Compound, System, Method, Remark, Result
HF/Si(100) at a coverage of 5.1 HF per nm² (starting from the clean p(2×2) buckled-dimer surface), "recoil ejection of F from the surface, kick along the outward normal to the F atom, which has 1 F-Si bond to the surface and is outermost, 1.18 nm² cell at 0 K", RPBE on r²SCAN geometries, the same calculation in r2SCAN missed its lab check on differences between elements' cohesive energies, energy to remove a neutral F atom to infinity without relaxation 5.91 eV
gas-phase reaction Ta(vinyl)F4 → TaF4 + vinyl, -, a collision-limit estimate on CCSD(T)//PBE0-D3(BJ), not checked against measurements, upper bound on log10(k∞/s⁻¹) at 200 °C -17.0; upper bound on log10(k∞/s⁻¹) at 300 °C -10.7; upper bound on log10(k∞/s⁻¹) at 400 °C -6.3
bare wurtzite ZnO(10-10), "ligand transfer O* + SOCl2 → O-SOCl* + Cl*, which hands Cl to a top Zn atom (originally bonded to 3 O), 1.34 nm² cell", HSE06-D3(BJ)//r²SCAN+rVV10, not checked against measurements, "reactant adsorption energy before reaction (negative means binding) -0.98 eV; product energy with respect to the separated reactants -3.14 eV; reaction energy ΔE = E(product) − E(separated reactants), most favorable site found -3.20 eV"
gas-phase reaction TiCp2Et2 → TiCp2Et + Et, -, a collision-limit estimate on r²SCAN-D4//PBE0-D3(BJ), not checked against measurements, upper bound on log10(k∞/s⁻¹) at 200 °C 4.5; upper bound on log10(k∞/s⁻¹) at 300 °C 7.3; upper bound on log10(k∞/s⁻¹) at 400 °C 9.3
isolated Pt⁰–Hg⁰ atom pair, "lowest electronic state found, relative to the separate atoms", scalar-relativistic r²SCAN, not checked against measurements, V(r = 0.45 Å) 8152.4 eV; V(r = 0.5 Å) 5653.7 eV; V(r = 0.6 Å) 2937.0 eV; V(r = 0.7 Å) 1644.0 eV; V(r = 0.8 Å) 960.2 eV; V(r = 0.9 Å) 580.0 eV
gas-phase reaction ZrCl3(NiPr2) → ZrCl3(NHiPr) + propene, -, CCSD(T)//PBE0-D3(BJ), not checked against measurements, ΔrH(298 K) 83.2 kJ mol⁻¹
amorphous SiO2 with 4.1 OH per nm², "F atom (bonded to Ti; accepting an H bond from O; one of 4 alike) of intact adsorbed TiF4, coverage 0.69 per nm²", r²SCAN+rVV10, "one small patch, and a learned potential made the glass; the surface is metastable, as it has a lower form", fluorine–titanium bond length 1.87 Å; hydrogen-bond distance to the H of the donor O–H group 1.89 Å; vertical offset Δz from the highest non-H atom of the pre-adsorption surface 0.2 Å
V_O–2F complex near the a-Al2O3/bixbyite In2O3(001) interface, 1.9 Å into the amorphous Al2O3 from interface 1, r²SCAN, one site in one model; not checked against measurements, "Eb relative to 2 free F atoms (positive if bound), at fixed charge q = 0 12.36 eV"